{"compound": "orthorhombic Ag3Sn (100) on monoclinic V2O5 (001)", "method": "r²SCAN+rVV10", "shortest distance across [Å]": 2.14, "interface dipole [eV]": -2.80}
{"compound": "Fm-3m NaCl(100) on P4/nmm AgLaOS(001), fit 2", "method": "r²SCAN+rVV10", "shortest distance across [Å]": 2.62}
{"compound": "MgCu2-type ScNi2 (100) on orthorhombic ZnSiN2 (100)", "method": "r²SCAN+rVV10", "shortest distance across [Å]": 1.95, "interface dipole [eV]": -1.22}
{"compound": "bcc Cs (110) on 4H SiC (11-20)", "method": "r²SCAN+rVV10", "shortest distance across [Å]": 3.19, "interface dipole [eV]": -2.23}
{"compound": "TiSi2 (111) (Fddd) on monoclinic Ga2O3 (100)", "method": "r²SCAN+rVV10", "shortest distance across [Å]": 1.70, "interface dipole [eV]": 0.391}
{"compound": "rhombohedral MoB2 (01-12) on tetragonal SnO2 (110)", "method": "r²SCAN+rVV10", "shortest distance across [Å]": 1.46, "interface dipole [eV]": -1.64}
{"compound": "P63/mmc Ti(0001) on P63/mmc GaSe(0001), fit 2", "method": "r²SCAN+rVV10", "shortest distance across [Å]": 2.45, "interface dipole [eV]": -0.268}
{"compound": "hexagonal NbSi2 (10-10) on cubic Ge (110), coincidence cell 2", "method": "r²SCAN+rVV10", "shortest distance across [Å]": 2.49, "interface dipole [eV]": -1.06}